DFT results

Compound  Space group  Method  Volumetric mass density [g cm⁻³]  Energy above the lowest-energy combination of other phases [meV atom⁻¹]  Atomization energy per atom [eV atom⁻¹]  observed
cubic MgF$_2$  Pa-3, cubic  DFT (r2SCAN)  3.44  57  4.93  MgF2 (P42/mnm): density = 3.13 g/cm³ (293 K), cohesive energy = 4.91 eV per atom (heats of formation)